amorphous SiO₂ film surface with an areal OH density of 4.1/nm², reaction C6H15OSi* + H* → C6H16OSi at a full inhibitor layer of butyl(dimethylamino)dimethylsilane (bound by SiMe2(nBu)(NMe2) + H* → SiC6H15* + C2H7N; 2.1 per nm²), 1.45 nm² supercell by ωB97M-V//r²SCAN+rVV10 (remark: r2SCAN+rVV10 missed its lab check on layers' densities and losses; one patch of a glass that a learned potential made; the slab has a lower form) -> E_rxn, adsorbed final state 2.03 eV, ΔEr (gaseous product desorbed) 3.10 eV, E_des of the gaseous product 1.07 eV
ceria (CeO₂), Zn interstitial, μi = μi(pure element) for every species by rev-vdW-DF2 with HSE06 band edges (remark: a lower state may be missing; not checked against measurements) -> defect formation energy E^f for a mid-gap Fermi level 0.87 eV, thermodynamically stable charge state at EF = E_VBM + Eg/2 2 e
non-crystalline InGaZnO₄, Zn atom (bonded to 4 O; 3.87 Å from the defect) at an O vacancy holding one H (charge -1; as H on metal; the missing O was bonded to 1 In and 2 Ga; nearest metals Ga at 1.5 Å, Zn at 1.6 Å, Zn at 2.3 Å, Ga at 2.5 Å and Ga at 3.0 Å) by LAK on r²SCAN geometries (remark: such values missed their lab check; a learned potential made the glass; metals trap two of the electrons, and in HSE06 such forms are almost never as stable as charge +1; the sign means little, as η is near 1) -> C_Q (e²qQ/h) of ⁶⁷Zn 20.1 MHz
the gas-phase dissociation Mo(CO)2(CNMe) → Mo(CO)(CNMe) + CO, CNMe: methyl isocyanide by B2GP-PLYP-D3(BJ)//ωB97X-D3(BJ) (remark: not checked against measurements; a ground state's spin is unsure) -> bond dissociation energy (BDE) at 0 K 2.79 eV
amorphous In-Ga-Zn-O (In:Ga:Zn = 3:1:1), O atom (neighbours In at 2.07 Å (which has 4 O), In at 2.22 Å (5 O), In at 2.25 Å (6 O), In at 2.35 Å (6 O); 2.72 Å from the defect) at an O vacancy (charge +1; the missing O was bonded to 3 In; nearest metals In at 2.1 Å, In at 2.1 Å, In at 2.1 Å, Ga at 3.5 Å and In at 3.8 Å) by r2SCAN (remark: not checked against measurements; a learned potential made the glass; this form is never the stable one in HSE06) -> ¹⁷O isotropic hyperfine coupling constant -63.2 MHz, oxygen-17 principal hyperfine parameter A of smallest magnitude -47.8 MHz, oxygen-17 principal hyperfine parameter A of intermediate magnitude -49.0 MHz, largest-magnitude principal value of the ¹⁷O hyperfine tensor -92.9 MHz
Si (silicon) [Fd3̄m], ordered substitutional alloy with Ge occupying 1/16 of the Si sites, neutral Si₁₅Ge supercell, space group F4̄3m, uniaxial tension along [111], all other stress components relaxed by r2SCAN -> dilatation at 15% applied strain in tension 11.7 %, dilatation at 17.5% applied strain in tension 13.8 %, dilatation at 20% applied strain in tension 15.9 %, dilatation at 22.5% applied strain in tension 18.3 %
a-WO₃ surface (4.1 OH nm⁻²) representing the native oxide of tungsten, MoO2Cl2 adsorbed on a full inhibitor layer of ethanol (bound by EtOH + OH* → C2H5O* + H2O; 3.4 per nm²), less one molecule per cell,, 1.46 nm² supercell by transition-state theory on rev-vdW-DF2//r²SCAN+rVV10 (remark: not checked against measurements; one patch of a glass that a learned potential made; with estimated vibrations) -> 250 °C rate constant for desorption as the intact molecule, as log10(k/s⁻¹) 12.8
F on O's site in a stack of orthorhombic Hf0.5Zr0.5O2 between W(001) electrodes with 6.0 more O per nm², 2.4 Å from the electrode's outer plane at interface 1, at a site bonded to 1 W + 2 Zr, 7.5×10¹³ per cm² by PBEsol (remark: one site in one model; only its sign was checked against measurements) -> shift of the metal/oxide barrier for electrons (positive toward higher effective work function) -0.06 eV
O₃ on a Si₀.₅Ge₀.₅(100) slab with Si-bound OH and Ge-bound H on each dimer, on alternating sides of the row, molecular adsorbate, areal density 0.82 nm⁻² by r²SCAN+rVV10 in VASP (remark: not checked against measurements; the gap nearly closes, so it's sensitive to the cell and method; one random arrangement of the alloy; at best metastable, as a reacted form is lower in r2SCAN+rVV10; a bond of the surface opens) -> binding energy to the surface (negative if bound) -1.19 eV
the midpoint of the slip by 1/2[1-11] on (110) in a random bcc Mo0.5Ta0.5 alloy, without segregation by RPBE on r²SCAN geometries (remark: not checked against measurements) -> E_GSF 1187 mJ/m²
AlB2-type vanadium diboride by RPBE + Boltzmann transport with electron-phonon scattering (remark: the same calculation in r2SCAN missed its lab check on Hall coefficients for a constant mean free path) -> ordinary RH (B ∥ a, B → 0, 295 K) -0.201 ×10⁻¹⁰ m³/C, ordinary Hall coefficient R0 in the low-field limit (T = 295 K, H ∥ c, negative for electrons) -0.507 ×10⁻¹⁰ m³/C, direction-averaged initial slope dρ_H/dB of the ordinary Hall resistivity at 295 K (negative if electron-like) -0.303 ×10⁻¹⁰ m³/C, μ_Hall (295 K, e-ph scattering only, from direction-averaged quantities) 3.5 cm²/(V s)
CuAu-ordered GaAlAs₂ [P4̄m2], Au replacing Ga, chemically ordered alloy by r²SCAN with HSE06 band edges -> 0–0 transition energy for hole capture starting from charge state -2 1.04 eV, E_rel (h⁺ capture at q = -2) 0.10 eV, emission FWHM at room temperature for hole capture in charge state -2 0.17 eV
SiHCl₃ on bare alpha-Al₂O₃(0001), molecular adsorbate, areal density 0.73 nm⁻² by ωB97M-V//r²SCAN+rVV10 (remark: not checked against measurements; at best metastable, as a reacted form is lower in r2SCAN+rVV10; a bond of the surface opens) -> binding energy to the surface (negative if bound) -1.33 eV
dissociative ionization of gaseous Mo(CO)₅(N₂) to Mo(CO)₄(N₂)⁺ + CO + 2e⁻ by electron impact by B2GP-PLYP-D3(BJ)//ωB97X-D3(BJ) (remark: not checked against measurements) -> thermodynamic energy threshold E_thr at 0 K 9.94 eV
gas-phase reaction Ta(nPr)Cl4 → TaHCl4 + propene by CCSD(T)//PBE0-D3(BJ) (remark: not checked against measurements) -> enthalpy change of the reaction at 298 K 112.3 kJ mol⁻¹
NiSi(010) (Pnma, b < a and b < c) with 7.1 Cl atoms per nm² adsorbed on the clean surface, reaction 1/2 Cl2(g) → Cl(surface), 1.13 nm² surface cell by r²SCAN+rVV10 (remark: not checked against measurements; a rebuilt layer, which a real surface needn't reach; the starting surface has a lower form) -> mean ΔE_rxn from zero up to this coverage -2.23 eV, mean energy change of the reaction on going from 3.5 nm⁻² to this coverage -1.98 eV
amorphous Si3N4 with 4.3 NH2 and 4.3 NH per nm², RuO4 adsorbed on a full inhibitor layer of CF3COOH (bound by CF3COOH + NH2* → C2O2F3* + NH3; 3.4 per nm²), 1.16 nm² cell by transition-state theory on optB88-vdW//r²SCAN+rVV10 (remark: not checked against measurements; one patch of a glass that a learned potential made; the slab has a lower form; with estimated vibrations) -> Arrhenius desorption activation energy of the intact molecule at 250 °C 0.52 eV, 150 °C rate constant for desorption as the intact molecule, as log10(k/s⁻¹) 9.2, 250 °C rate constant for desorption as the intact molecule, as log10(k/s⁻¹) 10.4, 350 °C rate constant for desorption as the intact molecule, as log10(k/s⁻¹) 11.2
the reaction Ru(EtCp)2* → Ru(cyclo[C(CHCH3)CHCHCHCH])(EtCp)* + H* on Al-terminated RuAl(100) by optB88-vdW//rev-vdW-DF2 (remark: the same calculation in rev-vdW-DF2 missed its lab check) -> transition-state energy relative to the adsorbed reactant 1.27 eV, transition-state energy referenced to the vapor-phase reactant 0.39 eV
gaseous NbOF2⁻, singlet, anion of: difluorooxoniobium by PBE0-D3(BJ)//ωB97X-D3(BJ) -> singlet–triplet electronic energy gap (ET − ES) 0.07 eV
GaN [P63mc], Mn on Ga's site at the I2 stacking fault on (0001), charge -1 by r2SCAN -> Bader charge of Mn at the site nearest the fault plane 1.30 e, nearest-neighbour distance of Mn at the site closest to the fault plane 2.055 Å, Bader charge of Mn far from the fault 1.31 e, shortest bond length of Mn in the bulk-like region away from the fault 2.064 Å
gas-phase dissociation Ni(PMe3) → Ni + PMe3 by r²SCAN-D4//ωB97X-D3(BJ) (remark: not checked against measurements; the double hybrid and the other functionals disagree; a ground state's spin is unsure; an electronic state is unsure) -> bond dissociation energy (BDE) at 0 K 1.58 eV
amorphous In-Ga-Zn-O (In:Ga:Zn = 1:2:1), In atom (neighbours O at 2.10, 2.11, 2.14, 2.19 and 2.21 Å; nearest metal Ga at 3.02 Å; 6.35 Å from the defect) at interstitial H (charge 0; as H on metal; nearest metals Zn at 1.7 Å, Zn at 2.6 Å, Ga at 2.9 Å, Ga at 3.2 Å and Zn at 3.3 Å) by r2SCAN (remark: a learned potential made the glass; the structure isn't a minimum in HSE06; this form is never the stable one in HSE06) -> atomic s spin population ρs in the PAW sphere 0.001 electrons, p component of the local spin magnetization in the PAW sphere 0.001 electrons, d component of the site-projected spin magnetisation (PAW sphere) 0.000 electrons
OH-terminated wurtzite ZnO(0001) with a bridging hydroxyl density of 5.6 nm⁻², reaction OH* + aniline → NHPh* + H2O, 1.08 nm² supercell by rev-vdW-DF2//r²SCAN+rVV10 (remark: not checked against measurements; the polar slab has an unscreened field) -> reaction energy to the adsorbed products, relative to the separated reactants -0.99 eV, ΔE_rxn (separated reactants → separated products) -0.08 eV, E_des of the gaseous product 0.91 eV
SrNi12B6 [R-3m], r2SCAN structure by HSE06 + Boltzmann transport with a constant mean free path (remark: not checked against measurements) -> transverse orbital magnetoresistance Δρ/ρ at Bλ = 100 T nm (averaged over three axes) 2.4 %, transverse orbital magnetoresistance Δρ/ρ at Bλ = 1000 T nm (averaged over three axes) 46 %, ordinary (orbital) longitudinal magnetoresistance averaged over three axes at a field–mean-free-path product of 100 T nm 1.1 %, ordinary (orbital) longitudinal magnetoresistance averaged over three axes at a field–mean-free-path product of 1000 T nm 20 %